First-principles data

Compound, System, Theory, Remark, Result
bare Cu(111) surface, "reaction RuO4 → RuO4* (between the inhibitors) at a full inhibitor layer of butanoic acid (bound by nPrCOOH → C4H7O2* + ½ H2; 6.1 per nm²), A = 1.48 nm² per cell", optB88-vdW//r2SCAN+rVV10, "not checked against measurements; the adsorbed precursor is ionized, so this holds only at about one per cell; the inhibitors move aside, over an unknown barrier; the top may be a constrained point on the way into the layer", surface reaction barrier starting from the adsorbed state 1.77 eV
Si(100)-(2×1):H with one H per dimer atom, "reaction Si-H* + SiH4 → Si-SiH3* + H2, A = 1.18 nm² per cell", HSE06-D3(BJ)//r2SCAN+rVV10, r2SCAN+rVV10 missed its lab check on barriers, surface reaction barrier starting from the adsorbed state 2.48 eV; energy of the transition state with respect to the separated reactants 2.19 eV
α-quartz SiO2(0001) with 9.7 geminal silanols per nm², "etch step (*O)2Si(OH)2 + H2O(g) + NH3(g) → (*O)Si(OH)3 + *OH + NH3(g) (H2O breaking the Si-O back bond, with NH3 as the proton's relay), 1.44 nm² cell", HSE06-D3(BJ)//r2SCAN+rVV10 with a ωB97M-V cluster correction, r2SCAN+rVV10 missed its lab check on barriers, E_act (adsorbed reactants → TS) 1.45 eV; energy of the transition state with respect to the infinitely separated reactants 0.39 eV; reverse activation barrier with respect to the adsorbed final state 0.17 eV
otherwise H-terminated 4H-SiC(0001) with bilayer steps, "reaction C3H8(g) → CH(CH3)2* + H* (dissociative adsorption) at two neighbouring atoms of a step's edge (bare C and bare C), A = 2.62 nm² per surface cell", rev-vdW-DF2//r2SCAN+rVV10, r2SCAN+rVV10 missed its lab check on barriers; a spin crossing wasn't calculated, "barrier height referenced to the adsorbed state 0.54 eV; ETS − E(separated reactants) 0.27 eV; reverse barrier 2.45 eV; ΔE‡_overall, largest rise from any state to a subsequent one 0.54 eV"
a-HfO2 slab with 6.7 surface OH per nm², "reaction O-H* + Hf(OtBu)4 → O-Hf(OtBu)3* + tBuOH (Hf(OtBu)4 = tetrakis(tert-butoxo)hafnium) at a full inhibitor layer of (dimethylamino)trimethylsilane (bound by SiMe3(NMe2) + H* → SiC3H9* + C2H7N; 2.5 per nm²), less one molecule per cell,, A = 1.19 nm² per cell", ωB97M-V//r2SCAN+rVV10, not checked against measurements; crowded by its periodic images; one patch of a glass that a learned potential made, surface reaction barrier starting from the adsorbed state 1.54 eV
β-Si3N4(0001) with 6.0 OH/nm² and 6.0 NH/nm², "reaction O-H* + SiMe2(NMe2)2 → O-SiMe2(NMe2)* + HNMe2 (SiMe2(NMe2)2 = bis(dimethylamino)dimethylsilane), A = 1.50 nm² per cell", rev-vdW-DF2//r2SCAN+rVV10, r2SCAN+rVV10 missed its lab check on barriers; a lower path may exist; the slab has a lower form, surface reaction barrier starting from the adsorbed state 0.81 eV; energy of the transition state with respect to the separated reactants -0.11 eV
clean InN(10-10), "reaction B(C2H5)3(g) → B(C2H5)2* + C2H5* (dissociative adsorption; B(C2H5)2 goes to the N atom and C2H5 to the In atom) at two bonded surface atoms (bare In and bare N), 1.61 nm² cell", HSE06-D3(BJ)//r2SCAN+rVV10, r2SCAN+rVV10 missed its lab check on barriers, barrier height referenced to the adsorbed state 0.26 eV; ETS − E(separated reactants) -1.75 eV; reverse barrier 1.35 eV
"TiN(111), with a full layer of O in the places of the next N, and H on one O in three", "reaction O-H* + HfCp2Cl2 → O-Hf(C5H5)2Cl* + HCl (HfCp2Cl2 = dichlorobis(cyclopentadienyl)hafnium), 0.93 nm² cell", rev-vdW-DF2//r2SCAN+rVV10, r2SCAN+rVV10 missed its lab check on barriers; a lower path may exist, surface reaction barrier starting from the adsorbed state 1.51 eV; energy of the transition state with respect to the separated reactants 0.57 eV